When a complex of substitutional B and interstitial Li in Ge (germanium) (C_3v configuration in the 0 charge state, lattice constants fixed at measured values) is calculated with DFT (PBEsol) (remark: may depend on the cell's size and k-points), the length of the defect's Li-B bond is 2.300 Å and the average B–Ge bond length over 4 bonds to the defect B is 2.177 Å.